DFT results

r²SCAN+rVV10 predicts that monoclinic SbSe2 (space group C2/m, #12) has an average volume per atom of 26.7 Å³ per atom. r²SCAN+U predicts that the (110) surface of LiMg2Fe3O4(BO3)2 (space group Pbam) (remark: may be polar) has a surface energy per unit area of 1.82 J/m^2. r2SCAN gives monoclinic AuIrO4 (space group C2/c, #15) a crystal density of 10.74 g cm⁻³, a formation energy with respect to competing phases of 158 meV per atom, a crystal binding energy relative to isolated atoms of 4.03 eV/atom and a density of states at the Fermi energy of 0.47 per eV per atom. HSE06 fit to orders, Monte Carlo gives LiNbO3-type FeInO3 (space group R3c) (transition: Néel) an antiferromagnetic ordering temperature T_N by HSE06 total-energy mapping of 403 K. r²SCAN+rVV10 predicts that CoAl2Se4 (space group P-42m) has a ΔEf of -0.69 eV/atom. r²SCAN+rVV10 gives rhombohedral CdSn2As2 (space group R3m, #160) an average volume per atom of 26.5 Å³ per atom. r²SCAN+rVV10 gives orthorhombic CsKAuBi (space group Ama2, #40) a crystal density of 6.15 g cm⁻³, a formation energy with respect to competing phases of 25 meV per atom and a crystal binding energy relative to isolated atoms of 2.50 eV/atom. r²SCAN+rVV10 gives triclinic Zr3Se5 (space group P-1, #2) (no spin) a ΔEf of -1.60 eV/atom. r2SCAN predicts that CuGa2Si2 (space group R-3m) has a crystal density of 4.80 g cm⁻³, a formation energy with respect to competing phases of 47 meV per atom, a crystal binding energy relative to isolated atoms of 3.79 eV/atom and a density of states at the Fermi energy of 0.18 per eV per atom. GW (G0W0 from HSE06) predicts that CdSe (space group I432) (start: HSE06) has a theoretical bandgap of 2.18 eV. Measurements on CdSe (wurtzite, P63mc) find a band gap of 1.75 eV (300 K). r²SCAN+U fit to orders gives orthorhombic trivanadium pentoxide (space group Cmcm, #63) a magnon bandwidth W from a fit to the energies of magnetic configurations of 323 meV, a θCW (fit to energies of magnetic configurations) of 337 K, a mean-field TC from exchange constants fitted to the energies of magnetic configurations of 385 K and a spin-wave stiffness constant from a fit to the energies of magnetic configurations of 92 meV Å². Experiment gives V3O5 (C2/c) a Curie-Weiss temperature of -97 K (fit above the metal-insulator transition). r²SCAN+rVV10 gives orthorhombic Ce2Co3P2N2 (space group Cmcm, #63) (remark: the magnetic order is undecided) a max. atomic moment of 1.65 μ_B, a saturation magnetisation μ_0M_s of 0.06 T, a magnitude of the spin polarization at the Fermi level of 4 % and a lowest energy among non-FM spin configurations, referenced to FM of -2 meV per magnetic atom.